crystal & space group & system & theory & remark & net spin within the atom's Voronoi cell [electrons] \\
\hline
monoclinic HfO2 & P21/c & W on Hf's site next to Zr on Hf's site, charge 0, spin 1, about C1 symmetry, nucleus: Zr with 7 O at 2.04 to 2.27 Å, part of the defect, 3.91 Å from the atom with the most spin & PBEsol on HSE06 geometries & - & 0.028 \\
4H-SiC & - & Fᵢ–B_Si center, 4H polytype, charge -1, spin 1/2, on the quasi-cubic site of Si, about C1 symmetry, nucleus: Si with 4 C at 1.83 to 1.91 Å, 1.83 Å from the atom with the most spin & PBEsol on HSE06 geometries & this charge is never the stable one & 0.011 \\